First-principles data

We ran r2SCAN meta-GGA on an In atom (bonded to 5 O; 3.89 Å from the defect) at an O vacancy (charge +2; the missing O was bonded to 2 In and 1 Zn; nearest metals In at 1.9 Å, In at 2.3 Å, Zn at 2.4 Å, Ga at 3.4 Å and Ga at 3.5 Å) in amorphous InGaZnO4 (a-InGaZnO4) (remark: not checked against measurements; a learned potential made the glass; includes a lasting rearrangement of the glass; without the cell's charged background, about 0.2 eV higher per unit of positive charge; with the core hole its sign may differ) and found that its initial-state In 1s binding-energy shift (relative to its element's mean in the defect-free film) is 0.20 eV and its initial-state In 1s binding-energy shift (relative to the same atom without the defect) is 0.13 eV.